DFT results

2H-WS2 (P63/mmc) with Nb on 3.12% of the W sites (5.7×10²⁰ cm⁻³), bulk layered crystal, periodic array of neutral dopants, at the undoped r2SCAN+rVV10 lattice, no spin-orbit coupling by TASK on r²SCAN+rVV10 geometries (remark: the same calculation in HSE06 missed its lab check) => optical hole mass with EF shifted rigidly in the undoped host bands to give the same hole count 0.740 m₀, rigid-band unscreened plasma energy of the pristine host at equal hole density 1.04 eV
4H-SiC (P63mc) doped with indium to 1.0×10²¹ cm⁻³ (2.08% of the silicon sites), ordered neutral h-site dopants, 4 C neighbors, undoped-host lattice (r2SCAN), site sym. 3m, w/o SOC by DFT (r2SCAN) (remark: the same calculation in HSE06 missed its lab check; another form is close in energy, and other methods may prefer it) => optical hole mass with EF shifted rigidly in the undoped host bands to give the same hole count 1.08 m₀, rigid-band unscreened plasma energy of the pristine host at equal hole density 1.13 eV
heavily doped SiGe (F-43m) with 3.12% substitution of Ge by Bi ([Bi] = 7.3×10²⁰ cm⁻³), atomically ordered alloy, neutral dopants on a regular lattice, r2SCAN cell of the dopant-free crystal, SOC off by DFT (r2SCAN) (remark: the same calculation in HSE06 missed its lab check) => optical mass m_opt of the unperturbed host bands filled to the same electron concentration 0.370 m₀, unscreened intraband plasma energy ħω_p of the dopant-free host with the Fermi level rigidly shifted to the same electron density 1.65 eV
heavily doped SiGe (F-43m) with 1.56% substitution of Ge by Sb ([Sb] = 3.7×10²⁰ cm⁻³), atomically ordered alloy, neutral dopants on a regular lattice, r2SCAN cell of the dopant-free crystal, SOC off by HSE06 on r²SCAN geometries (remark: this method missed its lab check) => optical mass m_opt of the unperturbed host bands filled to the same electron concentration 0.326 m₀, unscreened intraband plasma energy ħω_p of the dopant-free host with the Fermi level rigidly shifted to the same electron density 1.25 eV
heavily aluminum-doped 3C-SiC (F-43m, doping concentration 1.8×10²¹ cm⁻³, 3.7% Si-site substitution), without spin-orbit coupling, periodic arrangement of neutral dopant atoms, undoped bulk r2SCAN cell dimensions by HSE06 on r²SCAN geometries (remark: this method missed its lab check) => optical hole mass with EF shifted rigidly in the undoped host bands to give the same hole count 0.690 m₀, rigid-band unscreened plasma energy of the pristine host at equal hole density 1.89 eV
heavily arsenic-doped 3C-SiC (F-43m, doping concentration 1.5×10²¹ cm⁻³, 3.12% Si-site substitution), without spin-orbit coupling, periodic arrangement of neutral dopant atoms, undoped bulk r2SCAN cell dimensions by DFT (r2SCAN) (remark: the same calculation in HSE06 missed its lab check) => optical mass m_opt of the unperturbed host bands filled to the same electron concentration 0.372 m₀, unscreened intraband plasma energy ħω_p of the dopant-free host with the Fermi level rigidly shifted to the same electron density 2.37 eV
2H-WS2:P (P63/mmc, [P] = 3.7×10²⁰ cm⁻³, 1% of S sites), layered bulk, periodic dopants (q = 0), undoped r2SCAN+rVV10 cell, w/o SOC by LAK on r²SCAN+rVV10 geometries (remark: the same calculation in HSE06 missed its lab check) => optical hole mass with EF shifted rigidly in the undoped host bands to give the same hole count 0.692 m₀, rigid-band unscreened plasma energy of the pristine host at equal hole density 0.856 eV
P-substituted Si3Ge (P-4m2 host, Ge-site dopant fraction 12.5%, N_P = 1.5×10²¹ cm⁻³), atomically ordered alloy, neutral dopants on a regular lattice, r2SCAN cell of the dopant-free crystal, SOC off by TASK on r²SCAN geometries (remark: the same calculation in HSE06 missed its lab check) => optical mass m_opt of the unperturbed host bands filled to the same electron concentration 0.453 m₀, unscreened intraband plasma energy ħω_p of the dopant-free host with the Fermi level rigidly shifted to the same electron density 2.14 eV
Si3Ge (P-4m2) at a substitutional Te doping level of 1.5×10²¹/cm³ (4.17% of Si positions), ordered alloy, periodic array of neutral dopants, site beside 2 Si and 2 Ge, at the undoped r2SCAN lattice, site symmetry mm2, no spin-orbit coupling by LAK on r²SCAN geometries (remark: the same calculation in HSE06 missed its lab check; another form is close in energy, and other methods may prefer it; the sampled k-points may miss some valleys) => electron effective mass from the plasma frequency (undoped host in jellium, same n) 0.468 m₀, intraband plasma frequency of the pure host at equal electron doping with a homogeneous neutralizing background 2.98 eV
SiGe (F-43m) with In on 1.56% of the Ge sites (3.7×10²⁰ cm⁻³), ordered alloy, periodic array of neutral dopants, at the undoped r2SCAN lattice, no spin-orbit coupling by TASK on r²SCAN geometries (remark: the same calculation in HSE06 missed its lab check) => optical hole mass with EF shifted rigidly in the undoped host bands to give the same hole count 0.273 m₀, rigid-band unscreened plasma energy of the pristine host at equal hole density 1.36 eV
heavily doped SiGe (F-43m) with 3.7% substitution of Si by Al ([Al] = 8.7×10²⁰ cm⁻³), atomically ordered alloy, neutral dopants on a regular lattice, r2SCAN cell of the dopant-free crystal, SOC off by LAK on r²SCAN geometries (remark: the same calculation in HSE06 missed its lab check) => optical hole mass with EF shifted rigidly in the undoped host bands to give the same hole count 0.342 m₀, rigid-band unscreened plasma energy of the pristine host at equal hole density 1.87 eV
Si (Fd-3m) with Te on 1.85% of the Si sites (9.2×10²⁰ cm⁻³), periodic array of neutral dopants, at the undoped r2SCAN lattice, no spin-orbit coupling by LAK on r²SCAN geometries (remark: the same calculation in HSE06 missed its lab check) => optical mass m_opt of the unperturbed host bands filled to the same electron concentration 0.389 m₀, unscreened intraband plasma energy ħω_p of the dopant-free host with the Fermi level rigidly shifted to the same electron density 2.55 eV
heavily doped SiGe (F-43m) with 1.56% substitution of Si by Ga ([Ga] = 3.7×10²⁰ cm⁻³), atomically ordered alloy, neutral dopants on a regular lattice, r2SCAN cell of the dopant-free crystal, SOC off by TASK on r²SCAN geometries (remark: the same calculation in HSE06 missed its lab check) => optical hole mass with EF shifted rigidly in the undoped host bands to give the same hole count 0.273 m₀, rigid-band unscreened plasma energy of the pristine host at equal hole density 1.36 eV
heavily B-doped diamond (Fd-3m, doping concentration 2.8 × 10²¹ cm⁻³, 1.56% of C lattice sites), without spin-orbit coupling, periodic arrangement of neutral dopant atoms, undoped bulk r2SCAN cell dimensions by DFT (r2SCAN) (remark: the same calculation in HSE06 missed its lab check) => optical hole mass with EF shifted rigidly in the undoped host bands to give the same hole count 0.518 m₀, rigid-band unscreened plasma energy of the pristine host at equal hole density 2.72 eV
2H-MoS2:Nb (P63/mmc, [Nb] = 3.7×10²⁰ cm⁻³, 2% of Mo sites), layered bulk, periodic dopants (q = 0), undoped r2SCAN+rVV10 cell, w/o SOC by TASK on r²SCAN+rVV10 geometries (remark: the same calculation in HSE06 missed its lab check) => optical hole mass with EF shifted rigidly in the undoped host bands to give the same hole count 0.752 m₀, rigid-band unscreened plasma energy of the pristine host at equal hole density 0.823 eV
2H-MoSe2:As (P63/mmc, [As] = 5.0×10²⁰ cm⁻³, 1.56% of Se sites), layered bulk, periodic dopants (q = 0), undoped r2SCAN+rVV10 cell, w/o SOC by LAK on r²SCAN+rVV10 geometries (remark: the same calculation in HSE06 missed its lab check; the sampled k-points may miss some valleys) => optical effective mass of the undoped host with the same number of holes in a jellium background 0.988 m₀, unscreened plasma energy of the undoped host at the same hole concentration with a jellium background 0.839 eV
2H-MoS2:As (P63/mmc, [As] = 3.7×10²⁰ cm⁻³, 1% of S sites), layered bulk, periodic dopants (q = 0), undoped r2SCAN+rVV10 cell, w/o SOC by TASK on r²SCAN+rVV10 geometries (remark: the same calculation in HSE06 missed its lab check) => optical effective mass of the undoped host with the same number of holes in a jellium background 0.753 m₀, unscreened plasma energy of the undoped host at the same hole concentration with a jellium background 0.822 eV
Ga-doped Si3Ge (P-4m2, 2.08% of Si sites substituted, 7.5×10²⁰ cm⁻³), ordered alloy, periodic array of neutral dopants, site beside 2 Si and 2 Ge, at the undoped r2SCAN lattice, site symmetry mm2, no spin-orbit coupling by LAK on r²SCAN geometries (remark: the same calculation in HSE06 missed its lab check; another form is close in energy, and other methods may prefer it) => optical hole mass with EF shifted rigidly in the undoped host bands to give the same hole count 0.359 m₀, rigid-band unscreened plasma energy of the pristine host at equal hole density 1.70 eV
heavily doped SiGe (F-43m) with 1.56% substitution of Ge by B ([B] = 3.7×10²⁰ cm⁻³), atomically ordered alloy, neutral dopants on a regular lattice, r2SCAN cell of the dopant-free crystal, SOC off by LAK on r²SCAN geometries (remark: the same calculation in HSE06 missed its lab check) => optical hole mass with EF shifted rigidly in the undoped host bands to give the same hole count 0.314 m₀, rigid-band unscreened plasma energy of the pristine host at equal hole density 1.27 eV
heavily nitrogen-doped 3C-SiC (F-43m, doping concentration 3.0×10²¹ cm⁻³, 6.25% C-site substitution), without spin-orbit coupling, periodic arrangement of neutral dopant atoms, undoped bulk r2SCAN cell dimensions by DFT (r2SCAN) (remark: the same calculation in HSE06 missed its lab check) => optical mass m_opt of the unperturbed host bands filled to the same electron concentration 0.413 m₀, unscreened intraband plasma energy ħω_p of the dopant-free host with the Fermi level rigidly shifted to the same electron density 3.18 eV
P-doped 2H-WSe2 (P63/mmc, 6.25% of Se sites substituted, 2.0×10²¹ cm⁻³), layered bulk, periodic dopants (q = 0), undoped r2SCAN+rVV10 cell, w/o SOC by TASK on r²SCAN+rVV10 geometries (remark: the same calculation in HSE06 missed its lab check; the sampled k-points may miss some valleys) => optical effective mass of the undoped host with the same number of holes in a jellium background 0.873 m₀, unscreened plasma energy of the undoped host at the same hole concentration with a jellium background 1.78 eV
heavily arsenic-doped 3C-SiC (F-43m, doping concentration 1.8×10²¹ cm⁻³, 3.7% Si-site substitution), without spin-orbit coupling, periodic arrangement of neutral dopant atoms, undoped bulk r2SCAN cell dimensions by TASK on r²SCAN geometries (remark: the same calculation in HSE06 missed its lab check) => optical mass m_opt of the unperturbed host bands filled to the same electron concentration 0.356 m₀, unscreened intraband plasma energy ħω_p of the dopant-free host with the Fermi level rigidly shifted to the same electron density 2.63 eV
Si3Ge (P-4m2) at a substitutional Ga doping level of 1.5×10²¹/cm³ (12.5% of Ge positions), atomically ordered alloy, neutral dopants on a regular lattice, r2SCAN cell of the dopant-free crystal, SOC off by LAK on r²SCAN geometries (remark: the same calculation in HSE06 missed its lab check) => optical hole mass with EF shifted rigidly in the undoped host bands to give the same hole count 0.389 m₀, rigid-band unscreened plasma energy of the pristine host at equal hole density 2.31 eV
Si3Ge (P-4m2) with Bi on 2.08% of the Si sites (7.5×10²⁰ cm⁻³), ordered alloy, periodic array of neutral dopants, site beside 2 Si and 2 Ge, at the undoped r2SCAN lattice, site symmetry mm2, no spin-orbit coupling by DFT (r2SCAN) (remark: the same calculation in HSE06 missed its lab check; another form is close in energy, and other methods may prefer it; the sampled k-points may miss some valleys) => electron effective mass from the plasma frequency (undoped host in jellium, same n) 0.444 m₀, intraband plasma frequency of the pure host at equal electron doping with a homogeneous neutralizing background 1.53 eV
heavily doped SiGe (F-43m) with 3.7% substitution of Ge by Ga ([Ga] = 8.7×10²⁰ cm⁻³), atomically ordered alloy, neutral dopants on a regular lattice, r2SCAN cell of the dopant-free crystal, SOC off by HSE06 on r²SCAN geometries (remark: this method missed its lab check) => optical hole mass with EF shifted rigidly in the undoped host bands to give the same hole count 0.329 m₀, rigid-band unscreened plasma energy of the pristine host at equal hole density 1.91 eV
SiGe (F-43m) with 6.25% of the Si atoms replaced by P (1.5×10²¹ cm⁻³), atomically ordered alloy, neutral dopants on a regular lattice, r2SCAN cell of the dopant-free crystal, SOC off by DFT (r2SCAN) (remark: the same calculation in HSE06 missed its lab check) => optical mass m_opt of the unperturbed host bands filled to the same electron concentration 0.393 m₀, unscreened intraband plasma energy ħω_p of the dopant-free host with the Fermi level rigidly shifted to the same electron density 2.27 eV
Si:Sb (Fd-3m, [Sb] = 7.7×10²⁰ cm⁻³, 1.56% of Si sites), without spin-orbit coupling, periodic arrangement of neutral dopant atoms, undoped bulk r2SCAN cell dimensions by HSE06 on r²SCAN geometries (remark: this method missed its lab check) => optical mass m_opt of the unperturbed host bands filled to the same electron concentration 0.353 m₀, unscreened intraband plasma energy ħω_p of the dopant-free host with the Fermi level rigidly shifted to the same electron density 1.74 eV
Si:Te (Fd-3m, 3.12 at.% substitutional, N_Te = 1.5×10²¹ cm⁻³), without spin-orbit coupling, periodic arrangement of neutral dopant atoms, undoped bulk r2SCAN cell dimensions by LAK on r²SCAN geometries (remark: the same calculation in HSE06 missed its lab check) => optical mass m_opt of the unperturbed host bands filled to the same electron concentration 0.391 m₀, unscreened intraband plasma energy ħω_p of the dopant-free host with the Fermi level rigidly shifted to the same electron density 3.31 eV
Br-doped 2H-WS2 (P63/mmc, 6.25% of S sites substituted, 2.3×10²¹ cm⁻³), layered bulk, periodic dopants (q = 0), undoped r2SCAN+rVV10 cell, w/o SOC by LAK on r²SCAN+rVV10 geometries (remark: the same calculation in HSE06 missed its lab check; the sampled k-points may miss some valleys) => electron effective mass from the plasma frequency (undoped host in jellium, same n) 0.643 m₀, intraband plasma frequency of the pure host at equal electron doping with a homogeneous neutralizing background 2.22 eV
Nb-doped 2H-MoS2 (P63/mmc, 12.5% of Mo sites substituted, 2.3×10²¹ cm⁻³), layered bulk, periodic dopants (q = 0), undoped r2SCAN+rVV10 cell, w/o SOC by HSE06 on r²SCAN+rVV10 geometries (remark: this method missed its lab check) => optical hole mass with EF shifted rigidly in the undoped host bands to give the same hole count 0.880 m₀, rigid-band unscreened plasma energy of the pristine host at equal hole density 1.90 eV
Si3Ge (P-4m2) at a substitutional Sb doping level of 1.5×10²¹/cm³ (4.17% of Si positions), ordered alloy, periodic array of neutral dopants, site beside 2 Si and 2 Ge, at the undoped r2SCAN lattice, site symmetry mm2, no spin-orbit coupling by TASK on r²SCAN geometries (remark: the same calculation in HSE06 missed its lab check; another form is close in energy, and other methods may prefer it; the sampled k-points may miss some valleys) => electron effective mass from the plasma frequency (undoped host in jellium, same n) 0.450 m₀, intraband plasma frequency of the pure host at equal electron doping with a homogeneous neutralizing background 2.15 eV
Ga-doped Si3Ge (P-4m2, 3.12% of Ge sites substituted, 3.8×10²⁰ cm⁻³), atomically ordered alloy, neutral dopants on a regular lattice, r2SCAN cell of the dopant-free crystal, SOC off by DFT (r2SCAN) (remark: the same calculation in HSE06 missed its lab check) => optical hole mass with EF shifted rigidly in the undoped host bands to give the same hole count 0.324 m₀, rigid-band unscreened plasma energy of the pristine host at equal hole density 1.27 eV